Computed values

K2BaFeO4 (I-4) | r²SCAN+U | magnetic moment 0.00 μB/atom
orthorhombic Ti6Mo5Ni (Cmmm) | r2SCAN | formation enthalpy -0.10 eV atom⁻¹
tetragonal Zr2Ta2Rh (I4/mmm) | r2SCAN | bulk modulus 162 GPa
orthorhombic La4NiIr3 (Pmm2) | r2SCAN | bulk modulus 80 GPa